DFT results

single Ir adatom at a type-A step edge (square microfacet) of Rh(111); transition-state theory on PBEsol (remark: the same calculation in r2SCAN+rVV10 missed its lab check on barriers; the adatom is metastable, as it's lower once it enters or rearranges the surface); hop frequency per pathway along the bottom of the step at 25 °C 0.00028 s⁻¹; hop frequency per pathway along the bottom of the step at 100 °C 0.48 s⁻¹; hop frequency per pathway along the bottom of the step at 250 °C 2300 s⁻¹; hop frequency per pathway along the bottom of the step at 400 °C 260000 s⁻¹
isolated Cu adatom at an Ru-alloyed A-type step edge on Cu(111) (Ru in alternate edge sites); transition-state theory on r2SCAN+rVV10 with PBEsol's prefactor (remark: this method missed its lab check on barriers; the added element's arrangement is assumed); hop frequency per pathway along the bottom of the step at 25 °C 3.4e+06 s⁻¹; hop frequency per pathway along the bottom of the step at 100 °C 5.7e+07 s⁻¹; hop frequency per pathway along the bottom of the step at 250 °C 1.4e+09 s⁻¹; hop frequency per pathway along the bottom of the step at 400 °C 8.4e+09 s⁻¹